ωB97M-V/SMD//B3LYP-D4 run on third transition state in the aqueous cleavage of the Ge-O bond of Ge(OH)3-OSiH3 (a cluster model of SiGe's oxide) by HF, 4 further explicit waters, etchant at 1 mol/L, associative path; at this point: Ge-O breaks finished: Ge–O(leaving group) Wiberg bond index = 0.11, IAO charge on the central Ge atom = 1.82 e, IAO charge on the leaving O = -0.89 e
ωB97M-V/SMD//B3LYP-D4 run on transition state 2 of the aqueous-phase Ge(OH)-OGeOH + HF reaction (Ge–O scission, cluster model of GeO), 3 further explicit waters, etchant at 1 mol/L, associative path; at this point: 2 H transfers finished: Ge–O(leaving group) Wiberg bond index = 0.68, IAO charge on the central Ge atom = 0.85 e, IAO charge on the leaving O = -0.89 e
ωB97M-V/SMD//B3LYP-D4 run on intermediate species in Ge–O bond rupture through attack of HF₂⁻ on Ge(OH)₃-OGe(OH)₃ (a molecular model of GeO₂) in aqueous medium, no further explicit waters, etchant at 1 mol/L, associative path; at this point: adduct finished: Ge–O(leaving group) Wiberg bond index = 0.59, IAO charge on the central Ge atom = 1.77 e, IAO charge on the leaving O = -0.97 e, WBI(Ge–F, new bond) = 0.48
ωB97M-V/SMD//B3LYP-D4 run on fifth intermediate in the aqueous cleavage of the Ge-O bond of GeF3-OSi(OH)3 (a cluster model of a silicate of Ge) by H3PO4, 3 further explicit waters, etchant at 1 mol/L, associative path; at this point: adduct finished: Ge–O(leaving group) Wiberg bond index = 0.41, IAO charge on the central Ge atom = 1.82 e, IAO charge on the leaving O = -0.83 e
ωB97M-V/SMD//B3LYP-D4 run on the fourth transition state in the aqueous cleavage of the Ge-O bond of GeF3-OSiH3 (a cluster model of SiGe's oxide) by acid hydrolysis with H3O⁺, 3 further explicit waters, etchant at 1 mol/L, associative path; at this point: H transfer finished: Ge–O(leaving group) Wiberg bond index = 0.43, IAO charge on the central Ge atom = 1.85 e, IAO charge on the leaving O = -0.81 e
ωB97M-V/SMD//B3LYP-D4 run on first transition state in the aqueous cleavage of the Ge-O bond of Ge(GeH3)(OH)2-OGeH3 (a cluster model of germanium's native oxide) by HCl, 3 further explicit waters, etchant at 1 mol/L, its parts already together, associative path; at this point: Ge-Cl forms and H transfer finished: Ge–O(leaving group) Wiberg bond index = 0.62, IAO charge on the central Ge atom = 1.28 e, IAO charge on the leaving O = -0.84 e, WBI(Ge–Cl, forming) = 0.19